Simulation summary

According to r2SCAN, Nb2O6Ti in P42/mnm, tetragonal has a net magnetic moment μ of 0.2 μB/atom.